| Crystal | Symmetry | Method | Cell volume per atom [Å3/atom] |
|---|---|---|---|
| VRu6Ga5 | #71 | DFT (r2SCAN) | 13.4 |